DFT results

Mo$_{2}$PtReS$_{8}$ (space group P-6m2, No. 187) | HSE06+D3(BJ) | magnetic moment: 0.1 μ_B/atom
Cd$_{3}$Ti$_{4}$ (space group P6/mmm, No. 191), on the lattice of Ti4In3 | DFT (PBEsol) | magnetic moment: 0.2 μ_B/atom
CdAlZn$_{4}$Ti$_{6}$ (space group C2/m, No. 12) | DFT (PBEsol) (remark: doubtful) | magnetic moment: 0.1 μ_B/atom
Ni$_{5}$Pd (space group Cmmm, No. 65) | r2SCAN meta-GGA | magnetic moment: 0.7 μ_B/atom
MnK$_{2}$Cl$_{4}$Br$_{2}$ (space group I4/mmm, No. 139), -1.2% biaxial strain in the (001) plane | r2SCAN+SOC | magnetic moment: 0.3 μ_B/atom
Ni$_{4}$PtMn (space group Cmmm, No. 65), +1.5% uniaxial strain along [100], other dimensions held | r2SCAN+rVV10 | magnetic moment: 1.2 μ_B/atom
Mn2Co3Tl (space group Cmmm) | HISS (remark: doubtful: it relaxed to a cell whose proportions differ from the given one's by over 8%) | magnetic moment: 2.4 μ_B/atom
NiCoO$_{3}$ (space group R-3, No. 148) | PBEsol+SOC | magnetic moment: 0.2 μ_B/atom
IrLi$_{3}$O$_{4}$ (space group Cmmm, No. 65) | OFR2 (remark: not the ground state) | magnetic moment: 0.2 μ_B/atom
ZnFeLu$_{2}$O$_{6}$ (space group R-3, No. 148) | DFT (PBEsol) | magnetic moment: 0.2 μ_B/atom
Ir$_{3}$Cr (space group Pm-3m, No. 221) | optB86b-vdW | magnetic moment: 0.3 μ_B/atom
OsTlCl6 (space group R-3m) | DFT (PBEsol) | magnetic moment: 0.0 μ_B/atom
Pt$_{2}$Mn (space group Immm, No. 71) | r2SCAN meta-GGA (remark: not the ground state) | magnetic moment: 1.4 μ_B/atom
Pt$_{5}$Co (space group P-62m, No. 189) | HSE03 (remark: doubtful: the run may have ended in a false, metastable or unconverged electronic or spin state) | magnetic moment: 0.7 μ_B/atom
Co2NiIn2 (space group R3m), on the lattice of Co2NiAl2 | r2SCAN meta-GGA | magnetic moment: 0.5 μ_B/atom
Mn$_{2}$C (space group Pnnm, No. 58) | PBEsol+SOC | magnetic moment: 1.5 μ_B/atom
CuC$_{2}$N$_{2}$S$_{2}$ (space group P-1, No. 2) | optB86b-vdW+SOC (remark: not the ground state) | magnetic moment: 0.1 μ_B/atom
CoSiO3 (space group Pmma) | rVV10 (remark: doubtful: the cell isn't fully relaxed) | magnetic moment: 0.6 μ_B/atom
AlCoGe (space group P4/nmm, No. 129), -1% biaxial strain in the (110) plane | r2SCAN meta-GGA | magnetic moment: 0.2 μ_B/atom
Mn$_{3}$Nb$_{2}$Sc (space group P4/mmm, No. 123) | DFT (PBEsol) | magnetic moment: 0.2 μ_B/atom
L12 CrNi3 (space group Pm-3m), -2% uniaxial strain along [001] | DFT (PBEsol) | magnetic moment: 0.5 μ_B/atom
PbSnNi$_{2}$O$_{6}$ (space group R3, No. 146) | HSE06 hybrid DFT | magnetic moment: 0.4 μ_B/atom
In$_{2}$Cu$_{2}$Co (space group P3m1, No. 156), at 16 GPa | HSE06 hybrid DFT | magnetic moment: 0.3 μ_B/atom
CoFePt2 (space group I-4m2) | PBEsol+SOC (remark: not the ground state) | magnetic moment: 0.4 μ_B/atom
PdNi2Al (space group P4/mmm) | AM05+SOC | magnetic moment: 0.2 μ_B/atom
FePt2Ni (space group P4/mmm), -0.75% uniaxial strain along [001] | OFR2 | magnetic moment: 1.2 μ_B/atom
Zr$_{2}$VSe$_{2}$S$_{4}$ (space group C2/m, No. 12) | r2SCAN meta-GGA | magnetic moment: 0.1 μ_B/atom
B19 AuTi martensite, -1% biaxial strain in the (100) plane | TPSS | magnetic moment: 0.5 μ_B/atom
europium polonide (space group Fm-3m, No. 225) | DFT (PBEsol) | magnetic moment: 3.5 μ_B/atom
GaInMn$_{6}$C$_{2}$ (space group Fm-3m, No. 225), +1% uniaxial strain along [001] | r2SCAN meta-GGA | magnetic moment: 2.0 μ_B/atom
manganese dioxide (space group Pnnm, No. 58) | r2SCAN meta-GGA | magnetic moment: 0.0 μ_B/atom
PtCoSi (space group F-43m, No. 216), on the lattice of IrPtSi | DFT-LDA | magnetic moment: 0.0 μ_B/atom